Computed values

BiOI(001) [P4/nmm] covered by InGaP2(100) [P-4m2] [zincblende (110)], lattice match 2 by r2SCAN+rVV10 → ideal work of separation 0.264 J/m^2, shortest interatomic distance across the interface 3.48 Å, interface dipole Δ 0.450 eV
P63/mmc LaSeF(10-10) on Fm-3m NaBr(100) by r2SCAN+rVV10 with HSE06 band edges → E_v(LaSeF) - E_v(NaBr) 1.50 eV, E_c(LaSeF) - E_c(NaBr) -1.39 eV
Cd0.3125Mg0.6875S0.8125Se0.1875/Ga0.75In0.25P heterostructure grown on GaAs(110) by HSE06+SOC → E_v(Cd0.3125Mg0.6875S0.8125Se0.1875) - E_v(Ga0.75In0.25P) -1.40 eV, theoretical bandgap of Cd0.3125Mg0.6875S0.8125Se0.1875 3.24 eV, theoretical bandgap of Ga0.75In0.25P 1.90 eV
PbTiO3(110) [Pm-3m] covered by NbGe2(10-10) [P6222] by r2SCAN+rVV10 (remark: this method failed a lab check: work of separation) → ideal work of separation 1.84 J/m^2
Co(100) [Fm-3m] contact on SrZrN2(10-14) [R-3m] by r2SCAN+rVV10 with HSE06 band edges (remark: this method failed a lab check: a barrier's change between two metals on one substrate) → n-SBH -0.0830 eV, p-SBH 1.23 eV
ScVO4(100) [I41/amd] covered by TiS2(0001) [P-3m1] by r2SCAN+rVV10 → ideal work of separation 0.320 J/m^2, shortest interatomic distance across the interface 2.92 Å, interface dipole Δ -0.160 eV
CaHfO3/K0.5Ag0.5TaO3 on KTaO3(001) by a dielectric-dependent hybrid+SOC → E_v(CaHfO3) - E_v(K0.5Ag0.5TaO3) -0.571 eV, theoretical bandgap of CaHfO3 6.70 eV, theoretical bandgap of K0.5Ag0.5TaO3 3.58 eV
Fm-3m ThN(100) on Pnma GeSe(001) by r2SCAN+rVV10 (remark: this method failed a lab check: work of separation) → ideal work of separation 1.78 J/m^2
Dy2O3(110) [Ia-3] on a CdF2(110) [Fm-3m] substrate by r2SCAN+rVV10 with HSE06 band edges (remark: 4f levels left out) → E_v(Dy2O3) - E_v(CdF2) 2.20 eV, E_c(Dy2O3) - E_c(CdF2) 2.47 eV
Mg2GeO4(111) [Fd-3m] covered by NbIr(101) [P4/mmm] by r2SCAN+rVV10 (remark: this method failed a lab check: work of separation) → ideal work of separation 3.16 J/m^2
HfC/GaP(001) interface by r2SCAN → specific interfacial energy 0.826 J/m^2
MoS2(0001) [P63/mmc] on a SrN2O6(111) [Pa-3] substrate by r2SCAN+rVV10 with HSE06 band edges → E_v(MoS2) - E_v(SrN2O6) 4.20 eV, E_c(MoS2) - E_c(SrN2O6) -0.135 eV